InNi4Pd (F-43m, #216), Cu(Ni) center, doped with 6.25% copper by r²SCAN => mean density of states in a window of roughly ±0.4 eV centred on EF 1.032 states/eV per atom
FeLa2LiO6 (R-3, #148), Au(Li) center, 1 out of 4 by HSE (remark: not the ground state) => calculated energy gap between occupied and unoccupied states 1.781 eV, total spin moment per cell 14 Bohr magnetons, maximum site-projected spin moment 3.358 Bohr magnetons
ZnInGaSe3Te (P1), neutral Zn interstitial, 35-atom cell by HSE => calculated max. energy gap near EF 1.708 eV, calculated energy gap between occupied and unoccupied states 0.000 eV
AlLaGe (P63/mmc, #194), Si(Al) center, 1 out of 12 by r2SCAN-L (remark: doubtful: it includes the strain energy of another functional's geometry) => energy of substitution 0.57 eV